Simulation summary

[r2SCAN] Ca2C3 [P21/c]: heat of formation = -0.28 eV atom⁻¹
[r2SCAN] Ag2BaO4 [I4_1/a]: heat of formation = -1.07 eV atom⁻¹